{"compound": "SnPbK₂Cl₆", "space_group": "R3", "method": "r2SCAN+rVV10 shifted to the HSE06 gap", "direct-transition absorption onset at α = 1 × 10⁴ cm⁻¹ [eV]": 3.78, "calculated onset–gap separation (E_onset − E_gap) [eV]": 0.01, "direct-transition absorption onset at α = 10 × 10⁴ cm⁻¹ [eV]": 4.00, "optical absorption coefficient for vertical transitions at a wavelength of 589 nm [per μm]": 0.00, "limiting efficiency of a 0.5-micrometre-thick solar cell based on the direct absorption spectrum [%]": 0.3}